transition-state theory with Eckart tunneling on PBE0-D3(BJ)//ωB97X-D3(BJ) (ωB97X-V for some structures) predicts that the gas-phase reaction Ru(cymene) + C6H5OH → RuH(OC6H5)(cymene) (second reactant: a molecular model of a phenolic hydroxyl; surface modeled: an oxidised carbon mask, or a resist; cymene: p-cymene) (remark: not checked against measurements; another of the model's groups binds in the highest saddle, which may lie too low; needs a change of spin, so may be far slower; another path, which needs no crossing of spins, may set the rate; overstated, as the saddle lies below the reactants) has a log10 of the high-pressure-limit rate constant (cm³ molecule⁻¹ s⁻¹) for the singlet pathway at 100 °C of -9.6, a log10 of the high-pressure-limit rate constant (cm³ molecule⁻¹ s⁻¹) for the singlet pathway at 200 °C of -10.2, a log10 of the high-pressure-limit rate constant (cm³ molecule⁻¹ s⁻¹) for the singlet pathway at 300 °C of -11.4 and a log10 of the high-pressure-limit rate constant (cm³ molecule⁻¹ s⁻¹) for the singlet pathway at 400 °C of -12.2.
transition-state theory with Eckart tunneling on CCSD(T)//ωB97X-D3(BJ) predicts that the ligand-exchange pathway from SnCl4 + SiF4 to SnCl3F + SiClF3 in the gas phase (remark: not checked against measurements; its basis overbinds saddles with such heavy atoms, so the barrier is probably too low) has a log10 of the high-pressure-limit rate constant (cm³ molecule⁻¹ s⁻¹) at 100 °C of -33.7, a log10 of the high-pressure-limit rate constant (cm³ molecule⁻¹ s⁻¹) at 200 °C of -29.6, a log10 of the high-pressure-limit rate constant (cm³ molecule⁻¹ s⁻¹) at 300 °C of -26.8 and a log10 of the high-pressure-limit rate constant (cm³ molecule⁻¹ s⁻¹) at 400 °C of -24.8.
transition-state theory with Eckart tunneling on r2SCAN-D4//ωB97X-D3(BJ) predicts that the gas-phase protolysis W(CH3)6 + N2H4 → W(NH2NH)(CH3)5 + CH4 (remark: the same calculation in ωB97M-V missed its lab check on rates) has a log10 of the high-pressure-limit rate constant (cm³ molecule⁻¹ s⁻¹) at 100 °C of -23.3, a log10 of the high-pressure-limit rate constant (cm³ molecule⁻¹ s⁻¹) at 200 °C of -21.9, a log10 of the high-pressure-limit rate constant (cm³ molecule⁻¹ s⁻¹) at 300 °C of -20.9 and a log10 of the high-pressure-limit rate constant (cm³ molecule⁻¹ s⁻¹) at 400 °C of -20.1.
transition-state theory with Eckart tunneling on PBE0-D3(BJ)//ωB97X-D3(BJ) gives the gas-phase reaction RuCp2 + Si(OH)(OSiH3)3 → RuCp(OH) + Si(OSiH3)3(cyclo[CHCHCHCHCH]) (second reactant: a molecular model of a lone silanol; surface modeled: silica) (remark: not checked against measurements; another of the model's groups binds in the highest saddle, which may lie too low) a log10 of the high-pressure-limit rate constant (cm³ molecule⁻¹ s⁻¹) at 100 °C of -56.9, a log10 of the high-pressure-limit rate constant (cm³ molecule⁻¹ s⁻¹) at 200 °C of -47.4, a log10 of the high-pressure-limit rate constant (cm³ molecule⁻¹ s⁻¹) at 300 °C of -42.0 and a log10 of the high-pressure-limit rate constant (cm³ molecule⁻¹ s⁻¹) at 400 °C of -38.2.
transition-state theory with Eckart tunneling on PW6B95-D3(BJ)//ωB97X-D3(BJ) gives the gas-phase oxidative addition Rh(CH2CHCH2)(CO)2 + CH3OH → RhH(CH2CHCH2)(CH3O)(CO)2 (remark: the same calculation in ωB97M-V missed its lab check on rates; may be far slower at low pressure) a log10 of the high-pressure-limit rate constant (cm³ molecule⁻¹ s⁻¹) at 100 °C of -39.3, a log10 of the high-pressure-limit rate constant (cm³ molecule⁻¹ s⁻¹) at 200 °C of -34.1, a log10 of the high-pressure-limit rate constant (cm³ molecule⁻¹ s⁻¹) at 300 °C of -30.7 and a log10 of the high-pressure-limit rate constant (cm³ molecule⁻¹ s⁻¹) at 400 °C of -28.2.
transition-state theory with Eckart tunneling on ωB97M-V//ωB97X-D3(BJ) gives WBr5 + (CH3)2NNH2 → W(CH3N(CH3)NH)Br4 + HBr (protonolysis, gas phase) (remark: this method missed its lab check on rates; overstated, as the saddle lies below the reactants; strong spin-orbit coupling is left out) a log10 of the high-pressure-limit rate constant (cm³ molecule⁻¹ s⁻¹) at 100 °C of -12.1, a log10 of the high-pressure-limit rate constant (cm³ molecule⁻¹ s⁻¹) at 200 °C of -13.0, a log10 of the high-pressure-limit rate constant (cm³ molecule⁻¹ s⁻¹) at 300 °C of -13.5 and a log10 of the high-pressure-limit rate constant (cm³ molecule⁻¹ s⁻¹) at 400 °C of -13.8.
transition-state theory with Eckart tunneling on PW6B95-D3(BJ)//ωB97X-D3(BJ) predicts that the gas-phase abstraction Mo(PhEt)2 + CH3 → Mo(cyclo[C(CH2CH2)CHCHCHCHCH])(PhEt) + CH4 (PhEt: ethylbenzene) (remark: not checked against measurements) has a log10 of the high-pressure-limit rate constant (cm³ molecule⁻¹ s⁻¹) at 100 °C of -17.8, a log10 of the high-pressure-limit rate constant (cm³ molecule⁻¹ s⁻¹) at 200 °C of -16.8, a log10 of the high-pressure-limit rate constant (cm³ molecule⁻¹ s⁻¹) at 300 °C of -16.1 and a log10 of the high-pressure-limit rate constant (cm³ molecule⁻¹ s⁻¹) at 400 °C of -15.6.
transition-state theory with Eckart tunneling on CCSD(T)//ωB97X-D3(BJ) gives GeH3F + HF → GeH2F2 + H2 (gas-phase protonolysis) (remark: the same calculation in ωB97M-V missed its lab check on rates; its basis overbinds saddles with such heavy atoms, so the barrier is probably too low) a log10 of the high-pressure-limit rate constant (cm³ molecule⁻¹ s⁻¹) at 100 °C of -32.1, a log10 of the high-pressure-limit rate constant (cm³ molecule⁻¹ s⁻¹) at 200 °C of -28.0, a log10 of the high-pressure-limit rate constant (cm³ molecule⁻¹ s⁻¹) at 300 °C of -25.3 and a log10 of the high-pressure-limit rate constant (cm³ molecule⁻¹ s⁻¹) at 400 °C of -23.3.
transition-state theory with Eckart tunneling on r2SCAN-D4//ωB97X-D3(BJ) predicts that Ta(CH3O)Br4 + CH3OH → Ta(CH3O)2Br3 + HBr (gas-phase protonolysis) (remark: the same calculation in ωB97M-V missed its lab check on rates; overstated, as the saddle lies below the reactants) has a log10 of the high-pressure-limit rate constant (cm³ molecule⁻¹ s⁻¹) at 100 °C of -12.7, a log10 of the high-pressure-limit rate constant (cm³ molecule⁻¹ s⁻¹) at 200 °C of -13.2, a log10 of the high-pressure-limit rate constant (cm³ molecule⁻¹ s⁻¹) at 300 °C of -13.4 and a log10 of the high-pressure-limit rate constant (cm³ molecule⁻¹ s⁻¹) at 400 °C of -13.6.
transition-state theory with Eckart tunneling on r2SCAN-D4//ωB97X-D3(BJ) gives the gas-phase protolysis SiHI(CH3)2 + HI → SiHI2CH3 + CH4 (remark: the same calculation in ωB97M-V missed its lab check on rates) a log10 of the high-pressure-limit rate constant (cm³ molecule⁻¹ s⁻¹) at 100 °C of -33.3, a log10 of the high-pressure-limit rate constant (cm³ molecule⁻¹ s⁻¹) at 200 °C of -29.1, a log10 of the high-pressure-limit rate constant (cm³ molecule⁻¹ s⁻¹) at 300 °C of -26.4 and a log10 of the high-pressure-limit rate constant (cm³ molecule⁻¹ s⁻¹) at 400 °C of -24.4.
transition-state theory with Eckart tunneling on PBE0-D3(BJ)//ωB97X-D3(BJ) gives the gas-phase protolysis GeCl2I2 + HI → GeClI3 + HCl (remark: the same calculation in ωB97M-V missed its lab check on rates) a log10 of the high-pressure-limit rate constant (cm³ molecule⁻¹ s⁻¹) at 100 °C of -30.0, a log10 of the high-pressure-limit rate constant (cm³ molecule⁻¹ s⁻¹) at 200 °C of -26.5, a log10 of the high-pressure-limit rate constant (cm³ molecule⁻¹ s⁻¹) at 300 °C of -24.3 and a log10 of the high-pressure-limit rate constant (cm³ molecule⁻¹ s⁻¹) at 400 °C of -22.7.
transition-state theory with Eckart tunneling on PBE0-D3(BJ)//ωB97X-D3(BJ) gives the ligand-exchange pathway from Al(C2H5)2Cl + Zn(C2H5)2 to Al(C2H5)3 + Zn(C2H5)Cl in the gas phase (remark: not checked against measurements; overstated, as the saddle lies below the reactants) a log10 of the high-pressure-limit rate constant (cm³ molecule⁻¹ s⁻¹) at 100 °C of -14.1, a log10 of the high-pressure-limit rate constant (cm³ molecule⁻¹ s⁻¹) at 200 °C of -14.4, a log10 of the high-pressure-limit rate constant (cm³ molecule⁻¹ s⁻¹) at 300 °C of -14.6 and a log10 of the high-pressure-limit rate constant (cm³ molecule⁻¹ s⁻¹) at 400 °C of -14.7.